First-principles data

With r2SCAN, we obtain for ZrAlN2 (space group I4_1/amd, No. 141) an enthalpy of formation of -1.41 eV per atom.